Al3 Ga1 In2 Sb6 [C2, monoclinic]; DFT (PBE); energy of formation: -0.1 eV/atom
Cr1 N2 W1 [R3, rhombohedral]; DFT (PBEsol); energy of formation: -0.5 eV/atom
La1 Nd1 O3 [P3m1, trigonal]; DFT-LDA; energy of formation: -3.7 eV/atom
ordered Ga0.5In0.5Sb [P3m1, trigonal]; DFT (PBE); energy of formation: -0.1 eV/atom
NaAlO2 [P41212]; SevenNet-0 (machine-learned potential); energy of formation: -2.6 eV/atom; vs observed: NaAlO2 (Pna21): formation enthalpy = -1133 kJ/mol (298 K)
Ca1 O6 Pb1 Sn1 Sr1 [Cm, monoclinic]; PBE+D3(BJ); energy of formation: -2.0 eV/atom
Ge2SbAsTe5 [P3m1]; DFT (PBE) (remark: doubtful: it includes the strain energy of another functional's geometry); energy of formation: -0.1 eV/atom
ordered ZnSi0.5Ge0.5As2 [I-4, tetragonal]; PET-OMAD-S+D3(BJ) (machine-learned potential); energy of formation: -0.1 eV/atom